Calculated properties

We ran r2SCAN+rVV10 on RbCaBr$_3$ (001) (Pnma, No. 62) (top layer 2 Br, then Br) and found that its E$_{surf}$ is 0.34 J/m2.